DFT results

Formula, Case, Method, Average Bader charge of Y [e], Average Bader charge of Hf [e], Average Bader charge of O [e]
Y-doped monoclinic HfO2 (P21/c) with Y on 6.25% of cation sites and charge-compensating vacancies on 1.56% of O sites, "epitaxially strained to the (001) plane of the polar phase at 0% biaxial strain, in its own lowest-energy orientation, single Hf30Y2O63 SQS", r2SCAN+rVV10, 2.23, 2.72, -1.36